| Formula | Symmetry | System | Functional | Remark | ΔEf (q = +1, EF = E_VBM) at a hydrostatic volume change ΔV/V0 = -1.5% [meV] | ΔEf (q = +1, EF = E_VBM) at a hydrostatic volume change ΔV/V0 = +1.5% [meV] | Strain-induced shift in formation energy under -2% in-plane biaxial strain on (001), q = +1, EF = E_VBM [meV] | Strain-induced shift in formation energy under +2% in-plane biaxial strain on (001), q = +1, EF = E_VBM [meV] | Change in defect formation energy at -1% strain under uniaxial stress along [100], charge state +1, Fermi level at the VBM [meV] | Change in defect formation energy at +1% strain under uniaxial stress along [100], charge state +1, Fermi level at the VBM [meV] |
|---|---|---|---|---|---|---|---|---|---|---|
| monoclinic ZrO₂ | P2₁/c, #14 | oxygen vacancy, in its lowest form at each charge | HSE06 | the supercell may bias an open shell's anisotropy; not checked against measurements | -29 | 14 | -159 | 41 | -32 | 28 |
| m-HfO₂ | - | silicon substitutional on hafnium next to a fluorine substitutional on oxygen, in its lowest form at each charge | HSE06 | not checked against measurements | -60 | 37 | -525 | 264 | -68 | 66 |